According to DFT (LDA), C1 Hf2 N3 V2 (P4/mmm) (remark: doubtful) has a total magnetic moment per atom of 0.08 μ_B/atom.